First-principles data

## Si(100)(2×1) with two H atoms per dimer (one on each Si), etch step (*Si)2(*SiH)SiBr + HF(g) → (*Si)2SiBrF + *SiH2 (HF breaking the Si-Si dimer bond), 1.18 nm² supercell
HSE06-D3(BJ)//r2SCAN+rVV10 results
remark: not checked against measurements
adsorption energy before reaction (negative if bound): -0.29 eV
reaction energy (from the separated reactants to the product): -1.03 eV

## non-crystalline SiO<sub>2</sub> bearing 4.1 surface OH groups per nm², reaction O-H* + SiHCl3 → O-SiCl3* + H2 (first ligand exchange), 1.45 nm² surface cell
RPBE//r2SCAN+rVV10 results
remark: not checked against measurements; one patch of a glass that a learned potential made
adsorption energy before reaction (negative if bound): 0.24 eV
reaction energy (from the separated reactants to the separated products): -0.51 eV
reaction energy (from the separated reactants to the separated products, at the best site found): -0.61 eV
reaction energy (from the separated reactants to the adsorbed products, before desorption): -0.48 eV
desorption energy of the gaseous product: -0.03 eV

## clean Ge(001)-(2×1) with its surface layer replaced by Si, reaction AsH3(g) → AsH2* + H* (dissociative adsorption) at the two atoms of one dimer (bare Si and bare Si), surface cell area 2.56 nm²
RPBE//r2SCAN+rVV10 results
remark: not checked against measurements
adsorption energy before reaction (negative if bound): -0.39 eV
reaction energy (from the separated reactants to the product): -1.85 eV